DD-PBE0 on HSE06 geometries predicts that interstitial Ir in 4H-SiC (space group P63mc) (4H polytype, charge +2, spin 1/2, about Cs symmetry, nucleus: Si with 4 C at 1.76 to 2.04 Å and 1 Ir at 2.18 Å, 2.18 Å from the atom with the most spin) (remark: this charge is never the stable one; sensitive to the k-mesh) has a net spin on the atom (in its Voronoi cell) of 0.033 electrons. PBEsol on HSE06 geometries predicts that a pair made of hydrogen in an interstitial position and tungsten at the hafnium position in baddeleyite-type HfO2 (charge +1, spin 1, about C1 symmetry, nucleus: W with 7 O at 2.01 to 2.19 Å, part of the defect and with the most spin) has a net spin on the atom (in its Voronoi cell) of 1.407 electrons. HSE06 gives a pair made of a substitutional sulfur dopant and a substitutional gold dopant in Si (charge +1, spin 1, about C3v symmetry, nucleus: Si with 3 Si at 2.33 to 2.34 Å and 1 Au at 2.40 Å, 2.4 Å from the atom with the most spin, mean of 3 alike) (remark: the ground state is unsure) a net spin on the atom (in its Voronoi cell) of 0.262 electrons, a net s spin on the atom (in its PAW sphere) of 0.013 electrons, a net p spin on the atom (in its PAW sphere) of 0.095 electrons and a net d spin on the atom (in its PAW sphere) of 0.004 electrons. HSE06 gives Mg on Zr's site next to a vacancy of O in monoclinic ZrO2 (space group P21/c) (charge +1, spin 1/2, on the O site with 3 Zr at a mean 2.09 Å, about C1 symmetry, nucleus: Zr with 7 O at 2.09 to 2.34 Å, 3.9 Å from the atom with the most spin) (remark: this charge is never the stable one) a net spin on the atom (in its Voronoi cell) of -0.002 electrons and a net d spin on the atom (in its PAW sphere) of -0.001 electrons.